DFT results

Q: What does r²SCAN give for a Ga atom (bonded to 4 O; 2.86 Å from the defect) at an O vacancy (charge +2; the missing O was bonded to 3 In and 1 Ga; nearest metals Ga at 2.3 Å, In at 2.3 Å, In at 2.4 Å, In at 2.7 Å and Ga at 2.9 Å) in amorphous indium gallium oxide with an atomic In:Ga ratio of 1:2 (remark: such values missed their lab check; a learned potential made the glass)?
A: The quadrupole coupling C_Q of ⁷¹Ga is 21.3 MHz and the field-gradient asymmetry η is 0.63.